Calculated properties

- hexagonal BN, O-H pair (O(N)–H(i)), at the measured lattice, charge 0, Cs symmetry, atom: the defect's O, with 3 B as neighbours: r²SCAN largest wavenumber from the one-atom partial Hessian (rest of the lattice frozen) 847 1/cm, middle principal Einstein frequency of the atom with the rest of the lattice held fixed 672 1/cm, lowest vibrational wavenumber from the single-atom partial Hessian (all other atoms frozen) 409 1/cm
- HfO2 (space group Pca21), C on O's site next to a vacancy of O, charge -2, at a 4-fold site of O, C1 symmetry, atom: the defect's C, with 4 Hf as neighbours: r²SCAN largest wavenumber from the one-atom partial Hessian (rest of the lattice frozen) 784 1/cm, middle principal Einstein frequency of the atom with the rest of the lattice held fixed 710 1/cm, lowest vibrational wavenumber from the single-atom partial Hessian (all other atoms frozen) 640 1/cm
- 4H-SiC (space group P63mc), Cl on C's site next to a vacancy of C, 4H polytype, charge +2, C1 symmetry, atom: the defect's Cl, with 4 Si as neighbours: PBEsol at r2SCAN's lattice largest wavenumber from the one-atom partial Hessian (rest of the lattice frozen) 295 1/cm
- diamond-cubic Ge (space group Fd-3m, #227), Al-O pair (Al(Ge)–O(i)), at the measured lattice, charge -1, Cs symmetry, atom: the defect's Al, with 1 O and 3 Ge as neighbours: r²SCAN largest wavenumber from the one-atom partial Hessian (rest of the lattice frozen) 536 1/cm, middle principal Einstein frequency of the atom with the rest of the lattice held fixed 347 1/cm, lowest vibrational wavenumber from the single-atom partial Hessian (all other atoms frozen) 346 1/cm
- MgO (space group Fm-3m), B on Mg's site next to Ga on Mg's site, charge 0, Cs symmetry, atom: the defect's B, with 2 O and 1 Ga as neighbours: r²SCAN largest wavenumber from the one-atom partial Hessian (rest of the lattice frozen) 1041 1/cm, middle principal Einstein frequency of the atom with the rest of the lattice held fixed 891 1/cm, lowest vibrational wavenumber from the single-atom partial Hessian (all other atoms frozen) 549 1/cm
- wurtzite AlN (space group P63mc, #186), O-O pair (ON–ON), charge 0, C1 symmetry, atom: the defect's O with the shorter distance to its nearest Al, with 3 Al as neighbours: PBEsol at r2SCAN's lattice largest wavenumber from the one-atom partial Hessian (rest of the lattice frozen) 609 1/cm
- rhombohedral AlLaO3 (space group R-3c, #167), Mg-H pair (Mg(Al)–H(i)), charge 0, C1 symmetry, atom: the defect's H, with 1 O, 1 Mg and 2 La as neighbours: r²SCAN (remark: may depend on the cell's size and k-points) largest wavenumber from the one-atom partial Hessian (rest of the lattice frozen) 3046 1/cm, middle principal Einstein frequency of the atom with the rest of the lattice held fixed 1270 1/cm, lowest vibrational wavenumber from the single-atom partial Hessian (all other atoms frozen) 1146 1/cm
- monoclinic ZrO2 (space group P21/c), Ge on Zr's site next to interstitial O, charge +1, C1 symmetry, atom: the defect's O, with 1 O and 2 Zr as neighbours: r²SCAN largest wavenumber from the one-atom partial Hessian (rest of the lattice frozen) 804 1/cm, middle principal Einstein frequency of the atom with the rest of the lattice held fixed 429 1/cm, lowest vibrational wavenumber from the single-atom partial Hessian (all other atoms frozen) 246 1/cm